Simulation summary

Compound, Space group, Case, Functional, Result
InAlO3, P63/mmc, interstitial Cu, "the study of a defect (r2SCAN, against HSE06's band edges, with one trapped carrier's self-interaction removed)", mid-gap defect formation energy in the most favourable chemical-potential limit 3.35 eV; interstitial formation energy at mid-gap (elemental reference) 3.35 eV
monoclinic AgPS3, "C2/m, No. 12", Pd replacing Ag (PdAg), "the study of a defect (r2SCAN+rVV10, against HSE06's band edges)", mid-gap defect formation energy in the most favourable chemical-potential limit 1.21 eV
C2N2SeS2, Pnma, P on S's site, "the study of a defect (r2SCAN+rVV10, against HSE06's band edges)", mid-gap defect formation energy in the most favourable chemical-potential limit 2.09 eV
monoclinic C6O2F4, "P21/c, No. 14", In replacing C (InC), "the study of a defect (r2SCAN+rVV10, against HSE06's band edges)", mid-gap defect formation energy in the most favourable chemical-potential limit 3.55 eV
GeSi3, P-4m2, interstitial Zn, "the study of a defect (r2SCAN, against HSE06's band edges)", mid-gap defect formation energy in the most favourable chemical-potential limit 2.28 eV; interstitial formation energy at mid-gap (elemental reference) 2.28 eV
Ag3Ge5P6, I-43m, interstitial Li, "the study of a defect (r2SCAN, against HSE06's band edges)", mid-gap defect formation energy in the most favourable chemical-potential limit 1.08 eV; interstitial formation energy at mid-gap (elemental reference) -0.10 eV
monoclinic PbPtBr6, "C2/c, No. 15", Rh replacing Pt (RhPt), "the study of a defect (r2SCAN+rVV10, against HSE06's band edges)", mid-gap defect formation energy in the most favourable chemical-potential limit 0.74 eV
cubic Zn3BeSe4, "P-43m, No. 215", Tl replacing Zn (TlZn), "the study of a defect (r2SCAN, against HSE06's band edges)", mid-gap defect formation energy in the most favourable chemical-potential limit 1.05 eV
monoclinic Sr2Hf3O8, "C2/m, No. 12", interstitial Ca (Ca(i)), "the study of a defect (r2SCAN, against HSE06's band edges, with one trapped carrier's self-interaction removed)", mid-gap defect formation energy in the most favourable chemical-potential limit -0.65 eV; interstitial formation energy at mid-gap (elemental reference) -1.84 eV
monoclinic SrBi2O4, "C2/m, No. 12", Pb replacing Bi (PbBi), "the study of a defect (r2SCAN+rVV10, against HSE06's band edges, with one trapped carrier's self-interaction removed)", mid-gap defect formation energy in the most favourable chemical-potential limit 0.35 eV
tetragonal CuGa3As2Te2, "P-4m2, No. 115", interstitial Zn (Zn(i)), "the study of a defect (r2SCAN+rVV10, against HSE06's band edges)", mid-gap defect formation energy in the most favourable chemical-potential limit 2.47 eV; interstitial formation energy at mid-gap (elemental reference) 1.84 eV
tetragonal Be2SnGeAs4, "I-4, No. 82", Fe replacing Sn (FeSn), "the study of a defect (r2SCAN, against HSE06's band edges)", "mid-gap defect formation energy in the most favourable chemical-potential limit 0.86 eV; formation energy of the defect on its preferred site (Fermi level at midgap, most favourable chemical potentials) 0.86 eV"
Ba6Ge2O, P21/c, interstitial Zn, "the study of a defect (r2SCAN, against HSE06's band edges)", mid-gap defect formation energy in the most favourable chemical-potential limit 0.77 eV; interstitial formation energy at mid-gap (elemental reference) 0.32 eV
BiTaO4, Pnna, interstitial Ga, "the study of a defect (r2SCAN, against HSE06's band edges)", mid-gap defect formation energy in the most favourable chemical-potential limit 0.53 eV; interstitial formation energy at mid-gap (elemental reference) -1.04 eV
tetragonal ordered AlAs0.5P0.5, "P-4m2, No. 115", interstitial Br (Br(i)), "the study of a defect (r2SCAN, against HSE06's band edges, with one trapped carrier's self-interaction removed)", mid-gap defect formation energy in the most favourable chemical-potential limit 3.81 eV; interstitial formation energy at mid-gap (elemental reference) 2.55 eV
orthorhombic ordered CdTe0.75Se0.25, "Pmm2, No. 25", As replacing Se (AsSe), "the study of a defect (r2SCAN+rVV10, against HSE06's band edges)", mid-gap defect formation energy in the most favourable chemical-potential limit 0.50 eV
monoclinic In2Si2O7, "C2/m, No. 12", interstitial N (N(i)), "the study of a defect (r2SCAN, against HSE06's band edges)", mid-gap defect formation energy in the most favourable chemical-potential limit 5.19 eV; interstitial formation energy at mid-gap (elemental reference) 4.16 eV
orthorhombic ordered Sb2Se1.5S1.5, "Pmc21, No. 26", interstitial P (P(i)), "the study of a defect (r2SCAN+rVV10, against HSE06's band edges)", mid-gap defect formation energy in the most favourable chemical-potential limit 0.71 eV; interstitial formation energy at mid-gap (elemental reference) 0.71 eV
ilmenite-type ZnTiO3, R-3, interstitial Na, "the study of a defect (r2SCAN, against HSE06's band edges)", mid-gap defect formation energy in the most favourable chemical-potential limit 1.41 eV; interstitial formation energy at mid-gap (elemental reference) -0.07 eV
cubic ordered In0.875Al0.125Sb, "F-43m, No. 216", Mg replacing In (MgIn), "the study of a defect (r2SCAN+rVV10, against HSE06's band edges)", "mid-gap defect formation energy in the most favourable chemical-potential limit 0.34 eV; formation energy of the defect on its preferred site (Fermi level at midgap, most favourable chemical potentials) 0.34 eV"
triclinic WO3, P-1, interstitial F, "the study of a defect (r2SCAN, against HSE06's band edges)", mid-gap defect formation energy in the most favourable chemical-potential limit 2.59 eV; interstitial formation energy at mid-gap (elemental reference) 0.12 eV
tetragonal Cd2SnSiAs4, "I-4, No. 82", Ag replacing Cd (AgCd), "the study of a defect (r2SCAN+rVV10, against HSE06's band edges)", "mid-gap defect formation energy in the most favourable chemical-potential limit 0.61 eV; formation energy of the defect on its preferred site (Fermi level at midgap, most favourable chemical potentials) 0.61 eV"
orthorhombic Sb3AsS6, "Pmc21, No. 26", Fe replacing Sb (FeSb), "the study of a defect (r2SCAN+rVV10, against HSE06's band edges)", mid-gap defect formation energy in the most favourable chemical-potential limit 0.90 eV
RbSmS2, R-3m, P on S's site, "the study of a defect (r2SCAN+rVV10, against HSE06's band edges)", mid-gap defect formation energy in the most favourable chemical-potential limit 1.40 eV